Crystal; Symmetry; System; Method; Remark; Result
YCu4Zn2; I4/mmm; (2 1 1)-oriented surface; r2SCAN; -; surface energy per unit area 1.45 J m-2
Mg2CoZn3; R-3m; -; r2SCAN, for the best-conducting or the mean polarisation; above a zero of ε1 at 1.19 eV that is too damped to count; lowest plasmon energy ħω_p (highest-conductivity or averaged polarization) 13.07 eV
ScB3O6; C2; -; Slack's formula on r2SCAN's elastic constants; -; lattice thermal conductivity at 300 K from the Slack model 1.1 W/(m·K)
Mo9Se11; P63/m; -; r2SCAN, intrinsic part, bands filled at 300 K; -; "σ_SH (r2SCAN, spin ∥ spin current) 103 ħ/e S/cm; spin Hall conductivity (r2SCAN) 14 ħ/e S/cm"